r2SCAN+rVV10 predicts that Rb4BrCl3 (Cmmm) has a shortest Rb–Cl distance of 3.26 Å and a shortest Rb–Br distance of 3.37 Å.